DFT results

## Co2B (P6222)
r²SCAN results
magnetization μ_0M (r2SCAN): 1.23 T

## eta-trimanganese dinitride (I4/mmm)
r²SCAN results
magnetization μ_0M (r2SCAN): 0.00 T

## Sn$_3$MnLi$_2$O$_8$ (R$\bar{3}$m)
r²SCAN results
magnetization μ_0M (r2SCAN): 0.00 T

## Al$_3$Fe$_2$Si (Fd$\bar{3}$m)
r²SCAN results
magnetization μ_0M (r2SCAN): 0.00 T

## Fe$_2$MnB$_4$ (Immm)
r²SCAN results
magnetization μ_0M (r2SCAN): 0.00 T

## Fe4N (P-4m2)
r²SCAN results
magnetization μ_0M (r2SCAN): 0.00 T

## BeIrFe$_2$ (P4/nmm)
r²SCAN results
magnetization μ_0M (r2SCAN): 1.42 T

## Pt$_4$Co$_3$Sb (P4/mmm)
r²SCAN results
magnetization μ_0M (r2SCAN): 0.67 T
self-consistent anisotropy field B$_a$ at the r2SCAN level: -4.9 T
self-consistent r2SCAN energy-product limit: 0 kJ/m³
hardness parameter κ from self-consistent r2SCAN calculations: 0.00

## Pt$_2$Fe (I4/mmm)
r²SCAN results
magnetization μ_0M (r2SCAN): 1.06 T
self-consistent anisotropy field B$_a$ at the r2SCAN level: 6.3 T
self-consistent r2SCAN energy-product limit: 225 kJ/m³
hardness parameter κ from self-consistent r2SCAN calculations: 1.72

## tau-MnAl (P4/mmm)
r²SCAN results
magnetization μ_0M (r2SCAN): 0.00 T

## NiCoFe$_2$ (P4/mmm)
r²SCAN results
magnetization μ_0M (r2SCAN): 2.18 T

## manganese metatitanate (R3c)
r²SCAN results
magnetization μ_0M (r2SCAN): 0.00 T